First-principles data

With DD-RSH-CAM, we obtain for MgGeAs2 in I-42d (against: GaAs) a computed Eg (DD-RSH-CAM) of 1.69 eV.